DFT results

formula; space group; case; method; remark; result
Cu2CrSe4; P-42m, no. 111; -; LDA; doubtful: the gap is so narrow that the bands may be crossed or inverted; calculated electronic band gap 0.02 eV
In2GaAl3P6; C2, no. 5; -; N12-SX; -; "calculated largest eigenvalue gap in the neighborhood of the Fermi level 2.441 eV; calculated E_gap (HOMO-LUMO) 2.441 eV"
MgScGa; P6_3/mmc, no. 194; -; r²SCAN+SOC; -; calculated electronic band gap 0.00 eV
MnFe7(100) slab; I4/mmm, no. 139; 9.9 Å film; r2SCAN; -; "density of states within about 0.2 eV of the Fermi energy 0.796 states/eV per atom; near-EF spin polarization -58.74 %; largest local magnetic moment (spin contribution) 4.108 μB"
Ga3Al2P2Sb3; Cm; (010) surface, 8.3 Å film; r2SCAN; -; E_vac − E_VBM 5.15 eV
MnFe3Co; -; (010)-oriented slab, about 8 Å thick (on the ordered crystal's own axes); HSE06; doubtful; vacuum work function 4.82 eV
ordered Sb2Se0.5Te2.5; P2/m, no. 10; -; PET-OMat-S+D3(BJ) (machine-learned potential); -; bulk elastic modulus 28 GPa
Ag2GaGeTe4; I-4, no. 82; Fe replacing Ga, 1 in 4; r²SCAN+rVV10; doubtful: it includes the strain energy of another functional's geometry; energy of substitution 0.34 eV
Ta2Ti3C5; R-3m, no. 166; neutral Ti vacancy (site 2 of 2), 40-atom cell; r²SCAN+SOC; -; density of states within about 0.4 eV of the Fermi energy 0.244 states/eV per atom
Zr3C2O; C2/m; F substituting for O, 1 in 6; PBEsol; -; density of states within about 0.4 eV of the Fermi energy 0.272 states/eV per atom
ZrCoSi; P4/nmm, no. 129; -; r2SCAN; -; "cell parameter a 3.738 Å; cell length c 6.399 Å"
LaScIn; P4/nmm, no. 129; -; PBEsol; -; calculated electronic band gap 0.00 eV
In2GaAlTe4(100) slab; I-42m, no. 121; 16.6 Å film; PET-OMat-S (machine-learned potential); -; surface energy per unit area 0.10 J m⁻²
SnSi4Ge4C; Cm, no. 8; -; mBEEF; doubtful: it includes the strain energy of another functional's geometry; mixing energy relative to SnSi8C and SnGe8C in the Cm structure -19.61 meV per atom
Co2Ni3Cu; P4/mmm, no. 123; -; PBEsol; -; "density of states within about 0.4 eV of the Fermi energy 1.049 states/eV per atom; near-EF spin polarization -61.17 %; largest local magnetic moment (spin contribution) 1.650 μB; magnetocrystalline anisotropy energy (MAE, easy axis positive) 0.017 meV per atom; magnetocrystalline anisotropy energy density (positive for an easy axis) 0.262 MJ/m³; orbital magnetic moment μL of the most magnetic species 0.075 μB"
Ag2HfS2Te; C2/m, no. 12; -; HSE06; -; volume per atom 25.8 Å³/atom